Calculated properties

TaW2N3 [P-6m2] by LDA -> density of states N(E) averaged over approximately E_F ± 0.2 eV 0.411 states/eV per atom
w-aluminium nitride by GGA-PBE -> electron effective mass m* 0.30 mₑ
tetragonal ordered Sc0.5Al0.5N [P-4m2], -2.4% biaxial strain in the (001) plane by GGA-PBE -> softest optical mode frequency at q = 0 (negative if unstable) 254.7 1/cm
tetragonal CaBa2N2 [I4/mmm] by PBE+D4 -> formation energy per atom -0.40 eV/atom
cubic boron monoarsenide, +3.6% uniaxial strain along [111] by GFN1-xTB (tight binding) -> softest optical mode frequency at q = 0 (negative if unstable) 650.7 1/cm
cubic InAgAu [F-43m] by GGA-PBEsol -> cell parameter a 6.370 Å, density ρ 10.79 g cm⁻³, mean nearest-neighbor separation 2.758 Å
Ge2SiC [P-4m2], -1.5% biaxial strain in the (001) plane by GGA-PBE -> density of states N(E) averaged over approximately E_F ± 0.2 eV 0.074 states/eV per atom, strain-induced change in total energy 4.920 meV/atom, avg. in-plane stress (+ = tension) -3.101 GPa
RbBiS2 [R-3m] by GGA-PBEsol -> B_0 42 GPa